Simulation summary

With OFR2, we obtain for a Te atom occupying a Se lattice site (site 1 of 3) in TaW₃S₂Se₆ in Pmm2 (site fraction 1/12) (remark: doubtful: it includes the strain energy of another functional's geometry) a ΔE_sub of 0.81 eV.
With DFT-HSE06, we obtain for a neutral N interstitial defect in CaRu₆P₄ in P6̄m2 (vs. pure elements, 33 atoms/cell) (remark: doubtful: it includes the strain energy of another functional's geometry) a ΔEf of 1.87 eV.
Calculations on V₃C₂ in R3̄c with DFT-HSE06 yield a calculated energy band gap of 0.00 eV.
With evGW@r²SCAN, we obtain for BiSbGeO5 in Cm a calculated energy band gap of 4.08 eV.
Calculations on potassium hexachloroniobate(IV) in P3̄m1 with DFT-r2SCAN yield a density of states within about 0.2 eV of the Fermi energy of 1.085 states/eV per atom.
Calculations on the (112̄0) face of MoRhCo₂ in P3m1 (d_slab = 5.3 Å) with DFT-r2SCAN yield a γ_surf of 2.37 J m-2.
With DFT-r2SCAN, we obtain for Sr5CaSeTe5 in Cm an atomic volume of 35.8 Å^3/atom.
With SG4, we obtain for the (1 0 0) face of Ba₂MgAsSb in Cmc2₁ (d_slab = 9.5 Å) an EA of 2.64 eV.
Calculations on Ba₃IrO₇ in P4/mbm with DFT-r2SCAN yield an electron spin polarization in an energy window around EF of 52.79 % and a max. atomic spin moment ms of 0.509 μB.
Calculations on HgMg₂SeSTe in Cm with WC (remark: doubtful: it includes the strain energy of another functional's geometry) yield a formation enthalpy of -0.90 eV/atom.
Calculations on a Fe atom occupying an Au lattice site in A15 V₃Au in Pm3̄n (site fraction 1/8) with DFT-r2SCAN yield an a of 4.814 Å, an average distance from the dopant site to its 12 nearest neighbors of 2.592 Å and a volumetric strain based on volume per atom of -1.622 %.
With DFT-HSE06, we obtain for a neutral Fe-site vacancy (site 2 of 2) in YFe₆Ga₆ in Immm (vs. pure elements, 26 atoms/cell) (remark: doubtful: it includes the strain energy of another functional's geometry) a ΔEf of 1.39 eV.
With DFT-PBEsol, we obtain for a Pt atom occupying a Ni lattice site (site 2 of 3) in Fe₂Pd₃Ni₃ in Pmmm (site fraction 1/12) a ΔE_sub of -0.18 eV.
Calculations on a N atom occupying an O lattice site in a sheet of nickel dioxide (site fraction 1/24) with DFT-HSE06 (remark: doubtful) yield an EA of 7.23 eV.
With DFT-r2SCAN, we obtain for a neutral H-site vacancy in LiH₂AsOF₆ in Imma (44-site supercell) a net magnetic moment of the simulation cell (spin only) of 1 μB.
Calculations on YLuW₂N₆ in C2/c with SevenNet-l3i5 (machine-learned potential) yield a transverse wave speed cT in a polycrystalline solid of 2.218 km/s and an elastic-constant Debye temperature TD of 295.8 K.